First-principles data

With MN15, we obtain for MgZnGeO4 [Imma] a ΔH_mix relative to Mg2GeO4 (Fd-3m) and Zn2GeO4 (Fd-3m) of -2.417 meV/atom.